* solid B3S3Br3 (SMILES BrB1SB(Br)SB(Br)S1), crystal of discrete molecules packed in P21/c, 4 f.u. in the primitive cell: PBE0-D4//rev-vdW-DF2 (remark: the same calculation in rev-vdW-DF2 missed its lab check on differences between like compounds; melting and decomposition are ignored) log10 of the vapor pressure in Pa at 25 °C -2.3, log10 of the vapor pressure in Pa at 50 °C -0.9, log10 of the vapor pressure in Pa at 100 °C 1.2, log10 of the vapor pressure in Pa at 150 °C 2.7, T_sub at a vapor pressure of 1 Torr 402 K
* solid In2(C4H7O3)2(Me)4 (C4H7O3 has SMILES COC(=O)C(C)[O-]), molecular crystal, space group P1, 1 formula unit per primitive cell: PBE0-D4//rev-vdW-DF2 (remark: the same calculation in rev-vdW-DF2 missed its lab check on differences between like compounds; melting and decomposition are ignored; this method overstates metal-organics' vapor pressures, on average over tenfold; a very soft mode may overstate the entropy and pressure) log10 of the vapor pressure in Pa at 25 °C 1.9, log10 of the vapor pressure in Pa at 75 °C 4.5, log10 of the vapor pressure in Pa at 125 °C 6.4, T_sub at a vapor pressure of 1 Torr 302 K
* solid Al2(NMe2)4(Me)2, ordered model of a disordered molecular solid, space group P21/c, 4 formula units in the primitive cell, assumed isostructural with the gallium analog: r2SCAN-D4//rev-vdW-DF2 (remark: the same calculation in rev-vdW-DF2 missed its lab check on differences between like compounds; melting and decomposition are ignored; this method overstates metal-organics' vapor pressures, on average over tenfold) log10 of the vapor pressure in Pa at 25 °C -0.2, log10 of the vapor pressure in Pa at 50 °C 1.1, log10 of the vapor pressure in Pa at 100 °C 3.1, log10 of the vapor pressure in Pa at 150 °C 4.6, T_sub at a vapor pressure of 1 Torr 347 K
* solid-phase Be4(NO3)6O, molecular crystal, space group Pa-3, 8 formula units per primitive cell: r2SCAN+rVV10//rev-vdW-DF2 (remark: the same calculation in rev-vdW-DF2 missed its lab check on differences between like compounds; melting and decomposition are ignored) log10 of the vapor pressure in Pa at 25 °C -7.7, log10 of the vapor pressure in Pa at 75 °C -4.1, log10 of the vapor pressure in Pa at 125 °C -1.4, log10 of the vapor pressure in Pa at 175 °C 0.7, T_sub at a vapor pressure of 1 Torr 490 K